[r²SCAN] CdMg4S3Te2 (#44): crystallographic density Dx = 3.451 g/cc, ⟨dNN⟩ = 2.547 Å, unit-cell edge length a = 4.279 Å, cell length b = 4.287 Å, c-axis length = 29.43 Å, mean distance between the magnesium site and the 4 closest atoms = 2.584 Å
[r²SCAN] Pd4In (Imma): crystallographic density Dx = 11.23 g/cc, ⟨dNN⟩ = 2.665 Å, unit-cell edge length a = 4.332 Å, cell length b = 5.454 Å, c-axis length = 13.53 Å, mean first-shell distance ⟨R⟩ for the Pd site = 2.831 Å
[r²SCAN+D3(BJ)] GeH2Br2 (#15): crystallographic density Dx = 3.467 g/cc, ⟨dNN⟩ = 1.833 Å, unit-cell edge length a = 13.48 Å, cell length b = 4.518 Å, c-axis length = 15.73 Å, lattice angle β of the conventional cell = 110.4 deg
[r²SCAN+rVV10] SnMoTe4 (#8): crystallographic density Dx = 7.009 g/cc, ⟨dNN⟩ = 2.772 Å, unit-cell edge length a = 13.04 Å, cell length b = 3.713 Å, c-axis length = 7.268 Å, lattice angle β of the conventional cell = 102.5 deg
[r²SCAN] Mg3HgAu2 (#123): crystallographic density Dx = 10.02 g/cc, ⟨dNN⟩ = 2.849 Å, unit-cell edge length a = 3.294 Å, c-axis length = 10.19 Å, mean distance between the mercury site and the 8 closest atoms = 3.004 Å
[r²SCAN] Co2Cu2NiAl5 (#2): crystallographic density Dx = 6.077 g/cc, ⟨dNN⟩ = 2.448 Å, unit-cell edge length a = 6.430 Å, cell length b = 6.461 Å, c-axis length = 6.463 Å, mean distance between the copper site and the 14 closest atoms = 2.675 Å
[PBEsol] Mg2ScPd9 (#166): crystallographic density Dx = 8.769 g/cc, ⟨dNN⟩ = 2.677 Å, unit-cell edge length a = 5.141 Å, c-axis length = 26.09 Å, mean first-shell distance ⟨R⟩ for the Pd site = 2.620 Å
[PBEsol] Zn5SnS5Se (Pm): crystallographic density Dx = 4.458 g/cc, ⟨dNN⟩ = 2.344 Å, unit-cell edge length a = 6.666 Å, cell length b = 3.847 Å, c-axis length = 10.15 Å, lattice angle β of the conventional cell = 101.6 deg
[rVV10] MnIrO4 (#12): crystallographic density Dx = 7.559 g/cc, ⟨dNN⟩ = 1.958 Å, unit-cell edge length a = 10.03 Å, cell length b = 3.046 Å, c-axis length = 5.221 Å, lattice angle β of the conventional cell = 121.0 deg
[HSE06] SnCd2HgS4 (#121): crystallographic density Dx = 5.053 g/cc, ⟨dNN⟩ = 2.595 Å, unit-cell edge length a = 6.041 Å, c-axis length = 12.11 Å, mean distance between the tin site and the 4 closest atoms = 2.777 Å
[PBEsol] AgBiF4 (Pmn21): crystallographic density Dx = 7.675 g/cc, ⟨dNN⟩ = 2.347 Å, unit-cell edge length a = 3.683 Å, cell length b = 6.416 Å, c-axis length = 7.195 Å, mean distance between the bismuth site and the 6 closest atoms = 2.382 Å
[r²SCAN] Nb2HfTaC2N2 (#12): crystallographic density Dx = 11.04 g/cc, ⟨dNN⟩ = 2.214 Å, unit-cell edge length a = 10.52 Å, cell length b = 3.157 Å, c-axis length = 11.00 Å, lattice angle β of the conventional cell = 100.4 deg